* clean Si(001)-2×1, with its top layer of Sb, reaction Si (adatom) + Sb (top layer) → Si (top layer) + Sb (adatom) (incorporation of an adatom), 2.36 nm² cell: HSE06-D3(BJ)//r2SCAN+rVV10 (remark: not checked against measurements; includes a rearrangement of the surface; its electronic state is in doubt) incorporation energy (negative if favourable) -0.26 eV